Simulation summary

According to GGA-PBEsol, Ti2Co3CuGa2 (space group P42/mcm) has a bulk modulus of 188 GPa. At the r²SCAN level, the potassium thallium bismuth fluoride K₂TlBi₂F₁₀ (space group P4/m, No. 83) shows a bulk modulus of 60 GPa. At the GGA-PBEsol level, HfMoMn₄ intermetallic (space group F4̄3m, No. 216) shows a bulk modulus of 261 GPa. At the GGA-PBEsol level, Mn₉FeZnAl₄B₁₀ (space group Amm2, No. 38) shows a bulk modulus of 239 GPa. According to r2SCAN+rVV10, the cobalt indium telluride CoIn₂Te₄ (space group P3m1, No. 156) has a bulk modulus of 35 GPa. At the r²SCAN level, Fe6WO12 (space group R-3) shows a bulk modulus of 206 GPa. According to GGA-PBEsol, MgCoPt2 (space group P4/mmm) has a bulk modulus of 184 GPa. At the r2SCAN+U level, tavorite lithium vanadium fluorophosphate shows a bulk modulus of 88 GPa. According to r2SCAN+rVV10, the lead tin sulfide PbSnS₃ (space group Pnma, No. 62) has a bulk modulus of 37 GPa. At the r²SCAN level, Hf₂Co₃Al intermetallic (space group P6₃/mmc, No. 194) shows a bulk modulus of 158 GPa. At the r²SCAN level, ZrTi₃Cr₂Mn₃Fe₃ (space group P3m1, No. 156) shows a bulk modulus of 119 GPa. At the r2SCAN+U+rVV10 level, the sodium copper vanadium oxide NaCu₂VO₄ (space group I4̄2m, No. 121) shows a bulk modulus of 94 GPa. According to r²SCAN, BaCaB₄C₄ (space group P4/mbm, No. 127) has a bulk modulus of 134 GPa. At the r²SCAN level, the vanadium bismuth phosphide V₆BiP (space group F4₁32, No. 210) shows a bulk modulus of 186 GPa. According to r²SCAN, the lanthanum rhenium oxide La₃Re₃O₁₁ (space group Pn3̄, No. 201) has a bulk modulus of 171 GPa. According to r2SCAN+U, AgNiFeSnO₅ (space group Pca2₁, No. 29) has a bulk modulus of 159 GPa.